Simulation summary

r2SCAN+D3(BJ) gives HfTiBr6 (P-31m) (+4.5% biaxial strain in the (11-20) plane, other dimensions held) (remark: doubtful: the run may have ended in a false, metastable or unconverged electronic or spin state) a total magnetic moment per atom of 0.14 μB per atom. HSE06 predicts that Ag₂In₂Te₃Se (Pc) has a computed min. direct gap of 1.120 eV. MS-PBEl predicts that B2 PdAl has an electronic density of states near the Fermi level (within about 0.2 eV) of 0.311 states/eV per atom and a mean Fermi speed of 10.62 10⁵ m/s. HSE06+D3(BJ) predicts that C₅H₁₀CdN₄O₄S₂ (P2₁2₁2₁) (at 2 GPa) (remark: doubtful) has a harmonic mean of the directional hole effective masses of 5.744 m_0. r2SCAN gives Au₂CdGeS₄ (Pmn2₁) (-0.8% biaxial strain in the (100) plane) a volume per atom of 23.1 Å³/atom. r2SCAN gives ScGaBr₆ (Fm3̄m) a mass density of 3.555 g/cc, an average nearest-neighbor distance of 2.547 Å, a lattice parameter a of 10.35 Å and a ⟨dNN⟩ (Sc site, 6-fold coordination) of 2.644 Å. HSE06 gives CsAlSe₂ (C2/c) (remark: doubtful: it includes the strain energy of another functional's geometry) an E_form of -1.35 eV atom⁻¹. r2SCAN predicts that wurtz-stannite CZGSe (remark: doubtful: the gap is so narrow that the bands may be inverted) has a me* of 0.06 m_0.